Simulation summary

Cs2PdI2Cl4 (space group No. 139), Sr_Cs, 1 out of 8
functional: PBEsol
energy of substitution: -1.68 eV

(11-20) epsilon-indium sulfide surface, thickness t = 9.9 Å
functional: r²SCAN
surface energy σ: 0.57 J m⁻²

CaF2-type platinum dialuminide
functional: LDA
average DOS within approximately ±0.4 eV of the Fermi level: 0.387 states/eV per atom

Nb9Te4Se2 (space group No. 12)
functional: r2SCAN+D3(BJ)
formation enthalpy: -0.51 eV/atom